DFT results

RbLaBeSe3 in Cmcm by r²SCAN+rVV10 → magnitude of the La quadrupole coupling constant 41.7 MHz, highest zero-field quadrupole resonance frequency of the La nuclei 8.71 MHz, EFG Vzz (Be) -0.48 ×10²¹ V/m², ηQ(Be) 0.37, magnitude of the Be quadrupole coupling constant 0.610 MHz, highest zero-field quadrupole resonance frequency of the Be nuclei 0.312 MHz